Calculated properties

Task: estimate the r²SCAN+D4 result for B5N4P in No. 82 (remark: doubtful).
Answer: mean electron mass 0.36 electron masses

Q: What does AM05 give for AuCs5As2 in No. 166?
A: The mean electron mass is 0.21 electron masses.